Compound	Symmetry	Case	experimental value	Functional	Result
rhombohedral Ca6 N6 O1 W2	R-3, #148	under 6 GPa pressure	-	PBEsol	calculated minimum vertical band gap 1.380 eV
Ca2CrAs3	P-1	-	-	MACE-MPA-0 (machine-learned potential)	volume per atom 23.1 Å3/atom
cubic BaTiO3	Pm-3m	-0.8% biaxial strain in the (001) plane	BaTiO3 (P4mm): electron mass = 6.5 m_e (n-type)	PBEsol	electron band mass 0.57 m0
monoclinic Al1 As1 Ga2 In2 P4	Cm, #8	-1.2% strain applied along the [100] axis	-	HSE06	d_max from In to its first coordination shell 2.605 angstrom; mean ε_trans 0.280 %